According to DFT-PBEsol, a (110) slab of ScPdAuZn intermetallic (space group F-43m) (film thickness 6.8 Å) has a work function of 4.13 eV.